Computed values

triclinic Pd3Au3Cu3InSn2 (P-1) by PET-MAD-S 1.6 (machine-learned potential) -> incompressibility 120 GPa
tetragonal K2NaLiS2 (P-4m2) by DFT-r2SCAN -> formation energy per atom -1.34 eV per atom